DFT results

normal-density amorphous SiO₂ prepared by bond switching with a single Ca interstitial, Fermi level at mid-gap | r2SCAN (remark: not checked against measurements; the glass is a bond-switching model) | minimum-energy charge state q: 2 e
extra Cu atom in organosilicate glass (SiCOH) with one methyl group to each Si, Fermi level at mid-gap | PBEsol on r²SCAN geometries (remark: not checked against measurements; the glass is a bond-switching model) | minimum-energy charge state q: 1 e
additional Ga atom in organosilicate glass (SiCOH) containing one CH3 group for every three Si, Fermi level at mid-gap | PBEsol on r²SCAN geometries (remark: not checked against measurements; the glass is a bond-switching model) | minimum-energy charge state q: 1 e
Si (space group Fd-3m), substitutional B on the Si site at the 90° Shockley partial dislocation, Burgers vector 1/6⟨112⟩, line along ⟨110⟩, glide plane (111), core structure: glide set, with the double-period reconstruction, one defect per 15.4 Å of line | HSE06 on r²SCAN geometries (remark: not checked against measurements) | most stable charge state at the dislocation core with the Fermi level at mid-gap: -1 e | lowest-formation-energy charge state in the bulk crystal, E_F at midgap: -1 e